Calculated properties

Formula & Method & Remark & Single-path rate of terrace migration by hopping at 25 °C [s⁻¹] & Single-path rate of terrace migration by hopping at 100 °C [s⁻¹] \\
\hline
lone Sn adatom at a square-microfaceted A step on Rh(111) & transition-state theory on PBEsol & the same calculation in r2SCAN+rVV10 missed its lab check on barriers & 1e+10 & 2.8e+10 \\